According to DD-PBE0 + transition-state theory with r2SCAN prefactors, H_i in a-In-Ga-Zn-O (In:Ga:Zn = 1:4:1) (mean value over samples) (remark: a learned potential made the glass; the activation energy is too high, to judge by measurements) has a log₁₀(D / cm² s⁻¹) at 100 °C for EF = E_CBM, including trapping at q = -1 of -25.8, a log₁₀(D / cm² s⁻¹) at 200 °C for EF = E_CBM, including trapping at q = -1 of -20.5, a log₁₀(D / cm² s⁻¹) at 300 °C for EF = E_CBM, including trapping at q = -1 of -17.1 and a log₁₀(D / cm² s⁻¹) at 400 °C for EF = E_CBM, including trapping at q = -1 of -14.6. At the optB88-vdW on rev-vdW-DF2 geometries level, an ordered monolayer of the thiol C12H26S (R-SH → RS* + H*, R = dodecyl, H* on a surface anion) on bare monoclinic HfO2(001) (remark: not checked against measurements; a small difference, which magnifies errors; at one density or more, includes a rearrangement of the surface) shows a reaction energy per additional molecule as coverage goes from 2.53 to 3.79 nm⁻² (negative if favourable) of -3.0 eV. At the r2SCAN-D4//PBE0-D3(BJ) level, the gas-phase reaction Si(NMe2)4 + NH3 → Si(NH2)(NMe2)3 + HNMe2 (remark: not checked against measurements; the barrier from the reactants' complex may be much higher) shows a ΔH^‡ at 298 K for one step, referenced to isolated reactants of 139.3 kJ/mol. At the RPBE-D3//r2SCAN+rVV10 level, HfCl4 adsorbed on bare β-Si3N4(0001) (coverage 0.67 per nm², intact) (remark: not checked against measurements; partly dissociated, with a bond stretched by over 18%; the surface is metastable, as it has a lower form) shows an adsorption energy E_ads (negative = exothermic) of -4.82 eV. According to LAK on r2SCAN geometries, an In atom (neighbours O at 2.08, 2.12, 2.17, 2.21 and 2.42 Å; nearest metal In at 3.18 Å; 2.01 Å from the defect) at an O vacancy (charge +1; the missing O was bonded to 2 In and 1 Ga; nearest metals Ga at 1.9 Å, In at 2.0 Å, In at 2.7 Å, In at 3.3 Å and In at 3.5 Å) in In-Ga-O in the amorphous phase (In:Ga at. ratio 2:1) (remark: not checked against measurements; a learned potential made the glass; it may ionize in a larger cell; the isotropic part lacks core polarization; this form is never the stable one in HSE06) has an isotropic part of the ¹¹⁵In hyperfine tensor of 902 MHz, a principal hyperfine parameter Aii of ¹¹⁵In (smallest in magnitude) of 858 MHz, a principal hyperfine parameter Aii of ¹¹⁵In (second largest in magnitude) of 861 MHz and a principal ¹¹⁵In hyperfine coupling constant of greatest magnitude of 987 MHz. At the HSE06-D3(BJ)//r2SCAN+rVV10 level, the reaction O-[C5H13O2Si]* + Hf(OtBu)4 → O-Hf(OtBu)3* + [C5H13O2Si]OtBu (Hf(OtBu)4 = tetrakis(tert-butoxo)hafnium) at a full inhibitor layer of trimethoxy(propyl)silane (bound by Si(nPr)(OMe)3 + H* → SiC5H13O2* + CH4O; 2.8 per nm²), less one molecule per cell, on amorphous SiO2 with 4.1 OH per nm² (1.45 nm² cell) (remark: not checked against measurements; one patch of a glass that a learned potential made; the separated products may be too high; the slab has a lower form) shows a reaction energy between isolated reactants and isolated products of -0.40 eV. At the DFT (r2SCAN) level, Mo on Nb's site in amorphous NbN (mean over sites) (remark: a learned potential made the glass) shows a net Bader charge of Mo of 1.11 e, a Bader region volume of the Mo atom of 13.8 Å^3, an atomic magnetic moment of Mo of 0.0 μ_B and a nearest-neighbour distance from Mo of 2.11 Å. At the HSE06 (partly with r2SCAN force constants) + T-matrix and Boltzmann transport level, a Sn substitutional on Mg in rock-salt magnesium oxide (q = +2, without phonon-carrier scattering) (remark: the same calculation in r2SCAN missed its lab check on dopants that give free carriers; the defect's scattering is probably a little low) shows a concentration of defects at which the phonon thermal conductivity at 300 K falls by 10% of 2.2e+19 per cm³ and a concentration of defects at which the phonon thermal conductivity at 300 K falls by 50% of 3.2e+20 per cm³. According to rev-vdW-DF2, the reaction Ru(chd)(CO)3* → Ru(CO)3* + chd* on Ru(0001) precovered with 7.5 NH per nm² (1.59 nm² cell, chd: 1,3-cyclohexadiene) (remark: this method missed its lab check on clean surfaces' barriers; only an estimate, as no saddle converged; the clean surface's value is doubtful) has a coverage-induced shift of the transition-state energy from its clean-surface value, both relative to the gas phase of 1.11 eV. At the PBEsol on HSE06 geometries level, a vacancy of N in BN (space group F-43m) (charge 0, spin 1/2, about D2d symmetry, nucleus: B with 4 N at 1.56 Å, 2.48 Å from the atom with the most spin, mean of 4 alike) shows a ¹¹B Fermi contact term A_iso of 7.02 MHz, an axial part b of the boron-11 hyperfine tensor (where A∥ = a + 2b) of 0.82 MHz, a CQ(¹¹B) of 0.01 MHz and a net spin within the atom's Voronoi cell of 0.007 electrons. According to hybrid DFT (HSE06), the P–vacancy complex (P_Si–V_Si) in zinc-blende Si0.5Ge0.5 (an ordered alloy, charge 0, spin 1/2, about C1 symmetry, nucleus: Ge with 3 Si at 2.40 to 2.41 Å, with the most spin) (remark: the ground state is unsure; the isotropic part lacks core polarization) has a ⁷³Ge Fermi contact hyperfine interaction of -185 MHz and a ⁷³Ge axial hyperfine parameter b (defined by A∥ = a + 2b) of -19.4 MHz. At the transition-state theory on ωB97M-V//r2SCAN+rVV10 level, the reaction O-H* + SiMe2(C2H4CF3)(NMe2) → O-SiMe2(C2H4CF3)* + HNMe2 (SiMe2(C2H4CF3)(NMe2) = (dimethylamino)dimethyl(3,3,3-trifluoropropyl)silane) on amorphous Al2O3 with 7.2 OH per nm² (1.11 nm² cell, gas at 10 Pa) (remark: r2SCAN+rVV10 missed its lab check on sticking probabilities; a higher saddle may lie on the way; one patch of a glass that a learned potential made; the saddle covers only part of the step; the slab has a lower form) shows a lg(r_net / s⁻¹) per site, competing pathways excluded, T = 150 °C of 0.7, a lg(r_net / s⁻¹) per site, competing pathways excluded, T = 250 °C of -0.1, a lg(r_net / s⁻¹) per site, competing pathways excluded, T = 350 °C of -0.9 and a lg(r_net / s⁻¹) per site, competing pathways excluded, T = 450 °C of -1.6. According to CCSD(T)//PBE0-D3(BJ), the gas-phase reaction AlH3 → AlH2 + H (remark: not checked against measurements) has a ΔrH(298 K) of 354.6 kJ/mol. According to ωB97M-V/C-PCM//B3LYP-D4, the aqueous cleavage of the In-O bond of In(OH)2(H2O)-OIn(OH)2(H2O) (a cluster model of In2O3) by HF2⁻ with NH4⁺ (3 further explicit waters, etchant at 1 mol/L, its parts already together, a path on which the metal first binds the new group) (remark: this method missed its lab check; includes the metal's uptake of water; the metal may hold too few waters; forms with a further bridge, which can be much lower, were left out) has a Gibbs free energy of association of the separated reactants into the reactant complex at 25 °C of -65.0 kJ/mol, a first transition-state free energy referenced to the reactants at infinite separation (indium–fluorine bond formation, 25 °C) of -69.8 kJ/mol, a ΔG of the intermediate vs. separated reactants (bond intact, new ligand other than H2O on the metal, 25 °C) of -102.6 kJ/mol and a ΔG(separated reactants → product complex) at 25 °C of -50.5 kJ/mol. According to rev-vdW-DF2, the BCl3 adsorption complex on O-terminated TiN(111), with the O overlayer continuing the N sublattice at 1 ML and one third of its atoms bonded to H (undissociated, 1.08 molecules/nm²) (remark: an idealized termination) has a shortest interfacial B-O bond, adsorbate B to substrate O of 1.48 Å. According to LAK on r2SCAN geometries, an O atom (bonded to 1 In, 1 Ga and 1 Zn; to 1 In and 2 Zn without the defect; 2.78 Å from the defect) at an O vacancy holding one H (charge +1; as H on metal; the missing O was bonded to 1 In, 2 Ga and 1 Zn; nearest metals Ga at 1.8 Å, Zn at 1.9 Å, In at 2.6 Å, Ga at 2.9 Å and Ga at 3.3 Å) in a-In–Ga–Zn–O with cation ratio In:Ga:Zn = 1:3:6 (remark: such values missed their lab check; a learned potential made the glass; includes a lasting rearrangement of the glass) has a nuclear quadrupole coupling constant C_Q of ¹⁷O of 5.09 MHz. According to HISS, a Ga interstitial in beta-gallium(III) oxide (overall spin moment 0 μB when the defect charge is +3, 1 μB when it is +2) (remark: one charge is never the lowest (negative U); from an extrapolated curve; such barriers missed their lab check, and real ones can be far lower) has a classical electron-capture energy barrier from the crossing of the configuration-coordinate curves, initial charge +3 of 0.06 eV and a ΔEb for e⁻ capture (Marcus), initial charge state +3 of 0.08 eV. According to DFT (r2SCAN), an O atom (bonded to 1 Ga and 3 Zn at 1.87 to 2.01 Å) in a-In–Ga–Zn–O with cation ratio In:Ga:Zn = 1:1:4 (quenched, defect-free, sample ID 1) (remark: such values missed their lab check; a learned potential made the glass) has a nuclear quadrupole coupling constant C_Q of ¹⁷O of 2.43 MHz and a quadrupolar asymmetry of 0.64. According to ωB97M-V//ωB97X-D3(BJ), the gas-phase dissociative electron attachment e⁻ + GeMe3(CH2Ph) → GeMe3⁻ + CH2Ph (remark: not checked against measurements) has a thermochemical onset at 0 K of 1.77 eV. According to r2SCAN+rVV10, monoclinic (P21/c) ZrO2 with Y on 12.5% of the cation sites and Ta on 12.5% of the cation sites (stress-free, one quasi-random Zr24Y4Ta4O64 cell) has a mean Born effective charge on Y atoms of 3.96 e, a mean Born effective charge on Zr atoms of 5.31 e, a mean Born effective charge on Ta atoms of 6.31 e and a mean Born effective charge on O atoms of -2.63 e. At the DFT (r2SCAN) level, an O atom (bonded to 1 In, 1 Ga and 1 Zn; 3.64 Å from the defect) at an O vacancy holding one H (charge -1; as H on metal; the missing O was bonded to 1 In and 2 Ga; nearest metals In at 1.6 Å, Ga at 1.7 Å, Ga at 2.0 Å, Zn at 3.4 Å and In at 3.8 Å) in a-In–Ga–Zn–O with cation ratio In:Ga:Zn = 1:2:1 (remark: such values missed their lab check; a learned potential made the glass; metals trap two of the electrons, and in HSE06 such forms are almost never as stable as charge +1) shows a nuclear quadrupole coupling constant C_Q of ¹⁷O of -3.90 MHz and a quadrupolar asymmetry of 0.75. According to a collision-limit estimate on ωB97M-V//PBE0-D3(BJ), the gas-phase reaction TaF4(SMe) → TaF4 + SMe (remark: not checked against measurements) has a common logarithm of an upper bound on the high-pressure-limit rate constant in s⁻¹ at 200 °C of -15.4, a common logarithm of an upper bound on the high-pressure-limit rate constant in s⁻¹ at 300 °C of -9.4 and a common logarithm of an upper bound on the high-pressure-limit rate constant in s⁻¹ at 400 °C of -5.3. At the r2SCAN+rVV10 level, a free-standing (111) slab of monoclinic (P21/c) Hf0.5Zr0.5O2 with 5 cation layers (Hf and Zr occupying alternate planes, relaxed in-plane cell vectors, as-cleaved areas used, adsorbate-free) (remark: not checked against measurements) shows an effective coordination number in cation layer 1 from the surface, averaged over both faces of 5.6, an effective coordination number in cation layer 2 from the surface, averaged over both faces of 6.7 and an effective coordination number in cation layer 3 from the surface, averaged over both faces of 6.7. At the ωB97M-V//r2SCAN+rVV10 level, the reaction O-H* + HfCp2Me2 → O-Hf(C5H5)2Me* + CH4 (HfCp2Me2 = bis(cyclopentadienyl)dimethylhafnium) on amorphous TiO2 with 4.1×10¹⁴ OH/cm² (1.46 nm² supercell) (remark: r2SCAN+rVV10 missed its lab check on barriers; one patch of a glass that a learned potential made) shows an activation barrier from the adsorbed state of 0.48 eV and an ETS − E(separated reactants) of -0.72 eV. According to rev-vdW-DF2//r2SCAN+rVV10, the etch step (*Si)(*SiH)2SiH + HCl(g) → (*Si)(*SiH)2SiCl + H2(g) (HCl replacing H) on slab of Si(110) whose top-layer atoms are each capped with one H (1.25 nm² surface cell) (remark: not checked against measurements; includes a rearrangement after desorption) has an energy required to desorb the volatile reaction product of -0.75 eV. According to HSE06+rVV10 on r2SCAN+rVV10 geometries, GaSe monolayer, free-standing, with one top-side Se point vacancy and one Mo atom (remark: not checked against measurements; the top is a crossing of two electronic states; a trap on the path costs more to leave; from below, a trap on the path costs more to leave; leaving the opening costs more) has a crossing barrier from the upper face to the lower face, with the landed adatom as initial state of 1.90 eV and a penetration barrier from below, relative to the landing site of 0.35 eV. According to DFT (r2SCAN), Al3Sc (space group Pm-3m) has a bulk DOS at the Fermi level of 0.291 states/(eV atom). At the DFT (LDA) level, Ruddlesden-Popper-type Ca4Sn3O10 (stress-free, space group P21/c, the ideal Ruddlesden-Popper cell's axes a ≤ b, single domain at 0 K and fixed strain) (remark: the Ruddlesden-Popper cell can't hold tilts that may lower it) shows an a-axis static dielectric constant of 13.9, a total (electronic + ionic) dielectric constant along b of 13.9 and a static k value in the c direction of 15.7. According to DFT-PBEsol, wurtzite AlN with Mg on 16.7% of the cation sites and Hf on 16.7% of the cation sites ((0001) film at -3% biaxial strain, one quasi-random Al32Mg8Hf8N48 cell) (remark: the same calculation in r2SCAN+rVV10 missed its lab check) has an electromechanical coupling coefficient k_t² of 7.5 %. According to DFT-PBEsol, Ir2 cluster on Rh(111) (most stable of the structures adsorbed flat) has a shortest intracluster Ir–Ir distance of 2.39 Å, a shortest adsorbate–Rh(surface) distance of 2.42 Å, a Bader net charge on the supported cluster (positive = electron-deficient) of -0.16 e, a net Hirshfeld spin moment of the cluster of 0.0 μ_B and an adhesion energy of the cluster to the support, without cluster relaxation energy (positive = attractive) of 7.90 eV. According to DFT (r2SCAN), the Σ9 (114)[1-10] symmetric tilt grain boundary in rock-salt HfN has a largest cavity radius, center to nearest nucleus of 2.23 Å. At the r2SCAN+rVV10//rev-vdW-DF2 level, the reaction chain-C6* → 2 CCC* on Mo(321) (chain-C6: a chain of bare carbon atoms) (remark: not checked against measurements) shows a ΔE_rxn (species adsorbed separately) of -0.47 eV.